Calculated properties

Cu3Fe [P4/mmm, No. 123] by PBE -> density of states within about 0.2 eV of the Fermi level 0.610 states/eV per atom, mean Fermi velocity 4.441 10⁵ m/s, spin polarisation near the Fermi level -50.69 %, largest spin moment on one atom 2.657 μB
ordered Hf0.5Zr0.5CuSi2 [P4mm, No. 99], neutral N(i) defect, 32-atom cell, μi = μi(pure element) by PBE -> formation energy 0.39 eV
YInGa2N4 [I-4], Ca substituting for Y, 1 in 4 by AM05 -> net spin moment of the cell 0.998 μB, largest spin moment on one atom 0.153 μB
BiSb3Se6 [R3m, No. 160], P(Se) defect (site 3 of 6), x_P = 16.7% by SCAN -> computed widest gap near the Fermi level 0.282 eV, computed gap between filled and empty levels 0.000 eV
PbCa3F8 [Cmmm, No. 65], S(F) defect (next to 3 Ca, 6 F and 1 Pb), 1 of 16 replaced by SevenNet-l3i5 (machine-learned potential) -> substitution energy 5.78 eV
Na2SO4-III, neutral V(Na) defect (6-fold site), 28 atoms per supercell by RPBE -> computed widest gap near the Fermi level 5.592 eV, computed gap between filled and empty levels 0.000 eV
ordered GaP0.5Sb0.5 [R3m, No. 160], (11-20) slab, 8.3-Å-thick slab by PBE -> mean distance to the nearest neighbour 2.449 Å, distance between the film's outermost nuclei 7.301 Å, shortest distance between two atoms 2.358 Å
Ga4P3As [Amm2], neutral P interstitial, 32-atom cell, from the pure elements by PBE -> formation energy 3.31 eV